{"formula": "AlFe3", "case": "slab cut parallel to the (10-10) plane, about 9 Å thick ({10-10} on the underlying hexagonal axes)", "xc": "LDA", "work function φ [eV]": 4.8}
{"formula": "AsNiSc2", "sg": "Amm2, no. 38", "case": "(010) surface plane, 7.3 Å film", "xc": "GGA-PBEsol", "work function φ [eV]": 3.7}
{"formula": "Ti2Pt3Zn2", "sg": "R-3m", "case": "(10-11) surface, 11.2 Å film", "xc": "OFR2", "work function φ [eV]": 3.3}
{"formula": "BaGe2In4", "sg": "P42/mnm, no. 136", "case": "(001) surface plane, 4.5 Å film", "xc": "GGA-PBEsol", "remark": "doubtful", "work function φ [eV]": 3.6}
{"formula": "WIr5Al4", "sg": "P4/mmm", "case": "(110) surface, 8.2 Å film", "xc": "BEEF-vdW", "work function φ [eV]": 5.2}
{"formula": "AgHfMgZr", "case": "slab cut parallel to the (110) plane, about 9 Å thick, with Au for the outermost Ag", "xc": "r²SCAN", "work function φ [eV]": 3.8}
{"formula": "NiY2Zn", "sg": "Fm-3m, no. 225", "case": "(110) surface plane, 12.1 Å film", "xc": "r²SCAN", "work function φ [eV]": 3.3}
{"formula": "Hf5Te4", "sg": "I4/m", "case": "(101) surface, 14.1 Å film", "xc": "HSE", "work function φ [eV]": 3.7}
{"formula": "BeCa2N2", "sg": "I4/mmm, no. 139", "case": "(100) surface plane, 7.0 Å film", "xc": "r2SCAN+rVV10", "work function φ [eV]": 2.7}
{"formula": "FePt2Zr5", "sg": "Pbam, no. 55", "case": "(100) surface plane, 3.6 Å film", "xc": "N12", "work function φ [eV]": 2.8}
{"formula": "Ge4Hf2Ti3", "sg": "P21/c, no. 14", "case": "(010) surface plane, 10.3 Å film", "xc": "GGA-PBEsol", "work function φ [eV]": 3.5}
{"formula": "AlCoIr2", "sg": "P3m1, no. 156", "case": "(11-20) surface plane, 8.1 Å film", "xc": "HSE", "remark": "doubtful", "work function φ [eV]": 4.5}
{"formula": "Hf2MoPd", "sg": "P4/mmm, no. 123", "case": "(110) surface plane, 4.7 Å film", "xc": "vdW-DF-cx", "work function φ [eV]": 3.9}
{"formula": "BNbV", "sg": "I4/mmm, no. 139", "case": "(001) surface plane, 13.0 Å film", "xc": "r2SCAN+D3(BJ)", "work function φ [eV]": 3.6}
{"formula": "Ge2W", "case": "slab cut parallel to the (101) plane, about 12 Å thick", "xc": "LDA", "work function φ [eV]": 5.0}
{"formula": "Ir5Ru", "sg": "P4/mmm, no. 123", "case": "(110) surface plane, 7.6 Å film", "xc": "HSE", "work function φ [eV]": 5.6}
{"formula": "Rh5Ta4", "sg": "I4/mmm, no. 139", "case": "(100) surface plane, 4.2 Å film", "xc": "r2SCAN+SOC", "work function φ [eV]": 4.5}
{"formula": "Rh8Ru", "case": "slab cut parallel to the (100) plane, about 8 Å thick ({110} on the underlying cubic axes), with Au for the outermost Rh", "xc": "HSEsol", "work function φ [eV]": 5.3}
{"formula": "Cu2InSSe2", "sg": "Cc, no. 9", "case": "(010) surface plane, 11.7 Å film", "xc": "r²SCAN", "work function φ [eV]": 5.6}
{"formula": "ordered ScTa0.5Nb0.5Ge", "sg": "P-4m2, no. 115", "case": "(001) surface plane, 22.1 Å film", "xc": "GGA-PBEsol", "work function φ [eV]": 2.7}
{"formula": "CoLaPdSb2", "sg": "P4/nmm, no. 129", "case": "(110) surface plane, 9.0 Å film", "xc": "LDA", "work function φ [eV]": 4.3}
{"formula": "AgBiSn2", "sg": "P21/m, no. 11", "case": "(100) surface plane, 7.9 Å film", "xc": "GGA-PBEsol", "work function φ [eV]": 4.1}
{"formula": "NiAs-type NbS", "sg": "P63/mmc", "case": "(10-10) surface, 8.5 Å film", "xc": "HSE12s", "work function φ [eV]": 4.2}
{"formula": "CuGe4Ni2", "sg": "R-3m, no. 166", "case": "(0001) surface plane, 16.2 Å film", "xc": "r²SCAN", "work function φ [eV]": 4.5}